First-principles data

compound, symmetry, functional, remark, mixing enthalpy with respect to Pm AgPbBr₃ and Pm AgPbCl₃ [meV per atom]
AgPbBrCl2, Pm, WC, doubtful: it includes the strain energy of another functional's geometry, -1.954